First-principles data

Formula & Space group & System & Theory & Remark & Substitution energy [eV] \\
\hline
HfTaS2Se2 & P3m1 & Cl substituting for S (next to 3 Hf), 1 in 8 & r²SCAN & doubtful: it includes the strain energy of another functional's geometry & 0.1 \\
Al$_{4}$Ga$_{3}$P$_{6}$As & Cm, #8 & Si on the Ga site (Si$_{\mathrm{Ga}}$) (site 1 of 3), site fraction 1/9 & r²SCAN & - & 1.7 \\
ordered InSe$_{0.5}$S$_{0.5}$ & P3m1, #156 & As on the Se site (As$_{\mathrm{Se}}$) (site 2 of 3), site fraction 1/9 & HSE06+D3(BJ) & - & 2.1 \\
H$_{6}$AlO$_{4}$I & C2/c, #15 & Ga on the Al site (Ga$_{\mathrm{Al}}$), site fraction 1/4 & r2SCAN+rVV10+SOC & - & 3.3 \\
Zn$_{2}$CdS$_{3}$ & R3m, #160 & Sb on the Zn site (Sb$_{\mathrm{Zn}}$) (site 1 of 2), site fraction 1/8 & r2SCAN+D3(BJ) & - & 3.8 \\
Ru$_{2}$LaSrGe$_{2}$ & P4mm, #99 & Ba on the La site (Ba$_{\mathrm{La}}$), site fraction 1/4 & r²SCAN & - & 0.7 \\
Mg3CdO4 & Cmmm & Hg substituting for Cd, 1 in 4 & r2SCAN+SOC & - & 2.5 \\
PtZrGe & P6$_{3}$mc, #186 & Sn on the Ge site (Sn$_{\mathrm{Ge}}$), site fraction 1/12 & HSE & - & 0.5 \\
Cd3Zn5Te8 & P1 & Cl substituting for Te (site 7 of 8), 1 in 16 & r²SCAN & - & 0.6 \\
germanium nitride (Ge$_{3}$N$_{4}$) & P31c, #159 & Co on the Ge site (Co$_{\mathrm{Ge}}$) (site 1 of 2), site fraction 1/12 & r²SCAN & - & 3.0 \\
AlPd$_{2}$ & Pnma, #62 & Sb on the Pd site (Sb$_{\mathrm{Pd}}$) (site 2 of 2), site fraction 1/16 & optB88-vdW & doubtful: it includes the strain energy of another functional's geometry & 1.7 \\
InN & F-43m & W substituting for In, 1 in 27 & AM05 & doubtful: it includes the strain energy of another functional's geometry & 0.4 \\
Cu$_{3}$Nb$_{4}$ & Cmmm, #65 & Hf on the Nb site (Hf$_{\mathrm{Nb}}$) (15-fold site), site fraction 1/16 & HSE & - & -0.4 \\
NbZrB$_{2}$ & C2, #5 & C on the B site (C$_{\mathrm{B}}$) (9-fold site), site fraction 1/14 & PET-OMat-S (machine-learned potential) & - & 1.1 \\
RbErO2 & R-3m & Zr substituting for Er, 1 in 7 & r²SCAN & - & -5.1 \\
Zn2SiO4-V & Imma & Ga substituting for Si, 1 in 4 & BEEF-vdW & doubtful: it includes the strain energy of another functional's geometry & 4.1 \\
L12 SnPt$_{3}$ & - & Al on the Sn site (Al$_{\mathrm{Sn}}$), site fraction 1/8 & HSE & doubtful: it includes the strain energy of another functional's geometry & -1.2 \\
PbFCl-type europium oxychloride & P4/nmm, #129 & N on the O site (N$_{\mathrm{O}}$), site fraction 1/8 & GGA-PBEsol & - & 4.6 \\
Sn$_{2}$Pd$_{3}$Au$_{2}$ & C2/m, #12 & Cd on the Au site (Cd$_{\mathrm{Au}}$), site fraction 1/8 & r²SCAN & - & -0.2 \\
B11 AuTi & - & Mg on the Au site (Mg$_{\mathrm{Au}}$), site fraction 1/16 & r2SCAN+SOC & doubtful: it includes the strain energy of another functional's geometry & 0.8 \\
YTi2Co3 & P4/mmm & V substituting for Ti, 1 in 8 & r²SCAN & doubtful: the cells may be in different spin or electronic states, so their differences needn't come from the stated change & -1.5 \\
In3S4 & I41/amd & W substituting for In (6-fold site), 1 in 12 & r²SCAN & - & 0.7 \\
ordered HgS$_{0.5}$Se$_{0.25}$Te$_{0.25}$ & Pmm2, #25 & As on the Se site (As$_{\mathrm{Se}}$), site fraction 1/4 & GGA-PBEsol & - & 1.1 \\
Al$_{5}$Ir$_{4}$Ta & P4/mmm, #123 & Ga on the Al site (Ga$_{\mathrm{Al}}$) (site 2 of 3), site fraction 1/20 & LDA & doubtful: it includes the strain energy of another functional's geometry & 0.6 \\
Al$_{5}$Ag$_{4}$Ni & Pm, #6 & In on the Al site (In$_{\mathrm{Al}}$) (site 1 of 5), site fraction 1/20 & LDA & doubtful: it includes the strain energy of another functional's geometry & 0.5 \\
IrFeYSi$_{2}$ & I-4m2, #119 & Al on the Fe site (Al$_{\mathrm{Fe}}$), site fraction 1/5 & GGA-PBEsol & - & 0.5 \\
Ga$_{2}$Pt$_{9}$Ta & P4/mmm, #123 & Cd on the Ga site (Cd$_{\mathrm{Ga}}$), site fraction 1/8 & r²SCAN & - & 0.7 \\
RuMoNb$_{2}$ & Fm-3m, #225 & Fe on the Mo site (Fe$_{\mathrm{Mo}}$), site fraction 1/8 & r²SCAN & - & 0.6 \\
InAgSbS$_{4}$ & Imma, #74 & P on the S site (P$_{\mathrm{S}}$) (next to 1 Ag, 1 In and 2 Sb), site fraction 1/16 & PET-OMAD-S (machine-learned potential) & - & 1.0 \\
InSb-IV & Cmcm & Ni substituting for In (site 1 of 2), 1 in 12 & PET-OMat-S (machine-learned potential) & - & 0.6 \\
Mg5ZnGa2 & P63/mmc & Li substituting for Mg (4-fold site), 1 in 30 & r²SCAN & doubtful & -0.3 \\
AlAg$_{3}$ & C2/m, #12 & Pb on the Al site (Pb$_{\mathrm{Al}}$), site fraction 1/8 & r²SCAN & - & 0.8 \\